| formula | system | theory | remark | estimated outward translational kinetic energy of emitted HfCl2(OH)2 far from the surface, given a recoil of 15.44 eV [eV] |
|---|---|---|---|---|
| rearranged form of bare monoclinic HfO2(001), then modified (added HCl: 5.7 per nm²) | recoil ejection of HfCl from the surface, kick along the outward normal to the group HfCl as a whole, which has 5 Hf-O and 1 Hf-Cl bonds to the surface and whose Hf lies 2.21 Å below the highest atom, 1.06 nm² cell at 0 K | r2SCAN molecular dynamics | not checked against measurements; may be off, as the trajectory didn't conserve energy well | 0.68 |